DFT results

r2SCAN gives MgCu2P2 (space group P-3m1) a mean Bader basin volume (Mg) of 6.1 Å³, a mean Bader basin volume (Cu) of 12.3 Å³ and a mean Bader basin volume (P) of 23.7 Å³.